First-principles data

crystal	space group	system	experimental value	functional	remark	result
Cd₂HgSSe₂	P3̄m1	-	-	r²SCAN+rVV10	-	R at 589 nm 32.79 %; 589 nm refractive index 3.592; k at 589 nm 0.539; 193 nm refractive index 1.356; k at 193 nm 1.835
Ti4AgAl5	P4/mmm	+1.6% uniaxial strain along [001]	-	PBEsol	-	R at 589 nm 52.26 %; 589 nm refractive index 3.309; k at 589 nm 3.026; 193 nm refractive index 1.272; k at 193 nm 2.604
Cu2ZnSnS4	Ama2	+0.8% uniaxial strain along [100]	unstrained Cu2ZnSnS4 (I-4): refractive index = 2.817 (at 590.4 nm, 300 K, spectroscopic ellipsometry)	r²SCAN	-	R at 589 nm 22.59 %; 589 nm refractive index 2.649; k at 589 nm 0.610; 193 nm refractive index 2.481; k at 193 nm 1.708
strontium vanadium platinum oxide (Sr₂VPtO₆)	Fm3̄m	-	-	r²SCAN	-	R at 589 nm 36.28 %; 589 nm refractive index 3.151; k at 589 nm 1.597; 193 nm refractive index 1.613; k at 193 nm 0.984
Cd₂Se₃TeZn₂	P3m1	-	-	PBEsol	-	R at 589 nm 26.51 %; 589 nm refractive index 3.092; k at 589 nm 0.292; 193 nm refractive index 1.861; k at 193 nm 2.274
Ru2CoNiAl4	P4/mmm	-	-	r²SCAN	-	R at 589 nm 47.24 %; 589 nm refractive index 2.183; k at 589 nm 2.534; 193 nm refractive index 2.296; k at 193 nm 1.673
MnS2	Fmm2	-	MnS2 (hauerite, Pa-3): refractive index = 2.69 (single crystal, at 671 nm, lithium light)	r²SCAN+D3(BJ)	-	R at 589 nm 29.44 %; 589 nm refractive index 2.840; k at 589 nm 1.164; 193 nm refractive index 1.411; k at 193 nm 1.253
MgTiCdGa	Pmmm	-	-	vdW-DF2	-	R at 589 nm 53.03 %; 589 nm refractive index 3.869; k at 589 nm 3.040; 193 nm refractive index 0.385; k at 193 nm 2.110
As₄PbS₈	F4̄3m	at 4.5 GPa	-	PBEsol+D3	-	R at 589 nm 40.78 %; 589 nm refractive index 4.428; k at 589 nm 0.665; 193 nm refractive index 1.243; k at 193 nm 2.276
GeIr₂SiSr₂	P4mm	-	-	TPSS	-	R at 589 nm 42.48 %; 589 nm refractive index 2.481; k at 589 nm 2.266; 193 nm refractive index 1.483; k at 193 nm 1.677
CdPbAs2	Ama2	on the lattice of CdSnAs2	-	PBEsol	-	R at 589 nm 36.73 %; 589 nm refractive index 3.203; k at 589 nm 1.608; 193 nm refractive index 1.009; k at 193 nm 2.228
lanthanum copper oxide (LaCuO₃)	R3̄c	+2% uniaxial strain along [11-20]	-	r²SCAN	-	R at 589 nm 43.72 %; 589 nm refractive index 1.258; k at 589 nm 1.960; 193 nm refractive index 1.964; k at 193 nm 0.986
Ba₂CdO₆Se	Fm3̄m	-	-	LDA	-	R at 589 nm 15.03 %; 589 nm refractive index 2.219; k at 589 nm 0.290; 193 nm refractive index 2.712; k at 193 nm 1.179
intermetallic Pt₂Cu₃Au₃	P2/m	P2/m order with 67% unlike pairs	-	PBEsol	-	R at 589 nm 67.50 %; 589 nm refractive index 1.732; k at 589 nm 3.723; k at 193 nm 1.559
intermetallic TaFeGa₅	P4/mmm	-2.25% biaxial strain in the (001) plane	-	PBEsol	-	R at 589 nm 51.01 %; 589 nm refractive index 3.191; k at 589 nm 2.913; 193 nm refractive index 1.415; k at 193 nm 3.097
intermetallic PdPt₃Ga₈	Pm3̄m	-	-	r²SCAN	-	R at 589 nm 73.17 %; k at 589 nm 2.970; k at 193 nm 1.542
zirconium ruthenium silicide (ZrRuSi)	P6̄2m	+3.6% shear strain between [1-100] and [0001]	-	MS-B86bl	-	R at 589 nm 54.91 %; 589 nm refractive index 4.325; k at 589 nm 3.165; 193 nm refractive index 1.893; k at 193 nm 1.788
InAl2N2As	P3m1	on the lattice of GaAl2N2As	-	vdW-DF2	doubtful	R at 589 nm 39.85 %; 589 nm refractive index 1.942
Ru2BiO6	P-31m	-	-	PBEsol	-	R at 589 nm 20.02 %; 589 nm refractive index 2.464; k at 589 nm 0.569; 193 nm refractive index 1.858; k at 193 nm 1.640
GeHg₂Na₂Sn	P6̄m2	-	-	r²SCAN	-	R at 589 nm 54.05 %; 589 nm refractive index 3.776; k at 589 nm 3.171; 193 nm refractive index 0.698; k at 193 nm 1.654
copper nickel cobalt oxide (CuNiCo₂O₄)	P2/m	-	-	r²SCAN	-	R at 589 nm 39.13 %; 589 nm refractive index 3.094; 193 nm refractive index 1.821
BaLaTi2N5	P4/mmm	+1.5% uniaxial strain along [001]	-	r²SCAN	-	R at 589 nm 21.28 %; 589 nm refractive index 2.540; k at 589 nm 0.612; 193 nm refractive index 1.949; k at 193 nm 1.267
intermetallic Mg₄Pt₂GaPb	P6̄m2	on the lattice of Mg4Pt2GaGe	-	r²SCAN	-	R at 589 nm 49.78 %; 589 nm refractive index 3.348; k at 589 nm 2.786; 193 nm refractive index 1.309; k at 193 nm 1.723
intermetallic CsCd₄Bi₃	P4/mmm	-	-	r²SCAN-L	-	R at 589 nm 50.93 %; 589 nm refractive index 3.909; k at 589 nm 2.787; 193 nm refractive index 0.564; k at 193 nm 1.568
MgBi2O6	P42/mnm	+1% biaxial strain in the (001) plane	-	rMS-RPBEl	-	R at 589 nm 20.92 %; 589 nm refractive index 2.553; k at 589 nm 0.539; 193 nm refractive index 1.942; k at 193 nm 0.595
potassium barium platinum oxide (K₂BaPtO₄)	I4̄m2	+2% biaxial strain in the (001) plane	-	PBEsol	doubtful: two programs disagree under PBEsol	R at 589 nm 11.26 %; 589 nm refractive index 1.357; k at 589 nm 0.749
2H-Te₂W	-	+0.75% uniaxial strain along [11-20]	-	rev-vdW-DF2	-	R at 589 nm 47.29 %; 589 nm refractive index 4.762; k at 589 nm 1.714; 193 nm refractive index 1.637; k at 193 nm 2.061
strontium oxide (SrO)	P6₃/mmc	+1% biaxial strain in the (11-20) plane	unstrained SrO (Fm-3m): refractive index = 1.87 (average index)	TASK	-	R at 589 nm 7.933 %; 589 nm refractive index 1.784; k at 589 nm 0.000; 193 nm refractive index 2.171; k at 193 nm 0.209
NiSn2P3	Cm	-	-	PBEsol	-	R at 589 nm 45.68 %; 589 nm refractive index 3.586; k at 589 nm 2.318; 193 nm refractive index 1.143; k at 193 nm 2.299
CoN	F-43m	-	-	rMS-RPBEl	-	R at 589 nm 66.91 %; 589 nm refractive index 2.540; k at 589 nm 4.263; 193 nm refractive index 1.262; k at 193 nm 1.656
Au₂GeSrTe₄	I222	-	-	PBEsol	-	R at 589 nm 47.04 %; 589 nm refractive index 3.790; k at 589 nm 2.384; 193 nm refractive index 1.118; k at 193 nm 1.978
Ag₂GeHgS₄	Pmn2₁	on the lattice of Ag2HgGeSe4	-	PBEsol	-	R at 589 nm 30.01 %; 589 nm refractive index 3.125; k at 589 nm 0.919; 193 nm refractive index 2.108; k at 193 nm 1.667